Computed values

When a neutral missing potassium atom in orthorhombic RbK5S3 (Imm2) is calculated with r2SCAN+rVV10, the net magnetic moment of the vacancy supercell relative to the pristine supercell is 0.95 Bohr magnetons.